DFT results

* amorphous Al2O3 with an amorphous HfO2 overlayer, Hf atom (bonded to 6 O at 2.02 to 2.54 Å; 2.1 Å from the defect's centre; 4.7 Å into the amorphous HfO2 from the interface) at an O vacancy (charge +1; spin moment 1 μB; 3.1 Å into the amorphous HfO2 from the interface) in a stack: PBEsol ΔSCF on HSE06 geometries (remark: atoms' shifts narrowly missed their lab check; one small model of the interface; includes a move of the unpaired electrons, which photoemission may not show; the frozen core made Hf's shifts 21% too large in test molecules) final-state contribution to the Hf 4f core-level shift relative to the same atom without the defect -0.28 eV